{"compound": "a-InGaZnO₄ cooled at a rate of 3 × 10¹² K/s", "system": "Ga atom (bonded to 4 O; 2.69 Å from the defect) at interstitial H (charge -1; as a hydroxyl; nearest metals Ga at 2.4 Å, In at 2.7 Å, Ga at 2.7 Å, In at 2.9 Å and Ga at 3.2 Å)", "method": "LAK on r²SCAN geometries", "remark": "such values missed their lab check; a learned potential made the glass; it may ionize in a larger cell; metals trap two of the electrons, and in HSE06 such forms are almost never as stable as charge +1", "C_Q (e²qQ/h) of ⁷¹Ga [MHz]": 11.8}